Compound, Symmetry, Method, Remark, Result, measured
indium sesquioxide (In2O3), R-3, hybrid DFT (HSE06), -, theoretical Eg^dir 2.74 eV; theoretical fundamental gap including spin–orbit effects 2.74 eV, "In2O3 (Ia-3): band gap 2.61 eV, band gap 2.6 eV"
magnesium aluminium oxide (MgAl2O4), R3m, hybrid DFT (HSE06), -, theoretical Eg^dir 6.49 eV; theoretical fundamental gap including spin–orbit effects 6.48 eV, -
Li3CoH6, C2/m, hybrid DFT (HSE06), -, theoretical Eg^dir 4.96 eV; theoretical fundamental gap including spin–orbit effects 4.48 eV, -
CoF6LiRb2, Immm, hybrid DFT (HSE06), -, theoretical Eg^dir 4.06 eV, -
Sb2O2Se, I4/mmm, DFT (r2SCAN), -, theoretical Eg^dir 1.24 eV; theoretical fundamental gap including spin–orbit effects 0.24 eV, -
C14H12Cl6Si2, P-1, hybrid DFT (HSE06), -, theoretical Eg^dir 5.15 eV; theoretical fundamental gap including spin–orbit effects 5.14 eV, -
selenate jarosite Fe3H6KO14Se2, -, hybrid DFT (HSE06), -, theoretical Eg^dir 3.44 eV, -
Ag2CdGeTe4, I-4, hybrid DFT (HSE06), -, theoretical Eg^dir 0.82 eV; theoretical fundamental gap including spin–orbit effects 0.57 eV; theoretical minimum vertical band gap in the presence of SOC 0.57 eV, -
Cl8Na3PbTl3, R-3m, hybrid DFT (HSE06), -, theoretical Eg^dir 4.30 eV; theoretical fundamental gap including spin–orbit effects 3.66 eV; theoretical minimum vertical band gap in the presence of SOC 4.13 eV, -
RbCoFeF6, P-1, hybrid DFT (HSE06), -, theoretical Eg^dir 2.67 eV, -
Ag2BaSe3SnTe, P1, hybrid DFT (HSE06), -, theoretical Eg^dir 0.86 eV; theoretical fundamental gap including spin–orbit effects 0.87 eV; theoretical minimum vertical band gap in the presence of SOC 0.87 eV, -
C16H8F4N2, C2/c, hybrid DFT (HSE06), -, theoretical Eg^dir 4.13 eV; theoretical fundamental gap including spin–orbit effects 4.13 eV, -
NaSr2TcH6, Fm-3m, hybrid DFT (HSE06), -, theoretical Eg^dir 2.77 eV; theoretical fundamental gap including spin–orbit effects 2.73 eV, -
C2Cs2CuO6, C2/m, hybrid DFT (HSE06), -, theoretical Eg^dir 3.81 eV, -
YPuI6, C2, hybrid DFT (HSE06), -, theoretical Eg^dir 2.81 eV, -
tetragonal spinel copper manganite, -, hybrid DFT (HSE06), -, theoretical Eg^dir 1.23 eV, -
MnTi2S4, C2/m, hybrid DFT (HSE06), -, theoretical Eg^dir 1.00 eV, -
MoO6PaTb, P42nm, hybrid DFT (HSE06), 4f levels left out, theoretical Eg^dir 1.83 eV, -
NaYbFeO3, C2/m, hybrid DFT (HSE06), -, theoretical Eg^dir 2.16 eV, -
HfK2N4U, P2/m, hybrid DFT (HSE06), -, theoretical Eg^dir 2.30 eV; theoretical fundamental gap including spin–orbit effects 2.12 eV; theoretical minimum vertical band gap in the presence of SOC 2.23 eV, -
Ba2O8SrV2, R-3m, DFT (r2SCAN), -, theoretical Eg^dir 4.34 eV, -
NiW3(PO4)6, P1, hybrid DFT (HSE06), -, theoretical Eg^dir 1.24 eV, -
CeKLiO3, P21/m, hybrid DFT (HSE06), -, theoretical Eg^dir 4.29 eV; theoretical fundamental gap including spin–orbit effects 4.16 eV, -
Fe3O16P4, P21/c, hybrid DFT (HSE06), -, theoretical Eg^dir 0.48 eV, -